DFT results

[r²SCAN] Pb3Ba on amorphous Al2O3 (remark: a learned potential made the glass): work function of the parted electrode = 2.27 eV, unrelaxed work of separation = 1.13 J/m²
[r2SCAN+rVV10] hexagonal MoN(11-20)/orthorhombic PdF4(100) interface: shortest distance across = 1.99 Å, interface dipole = -6.09 eV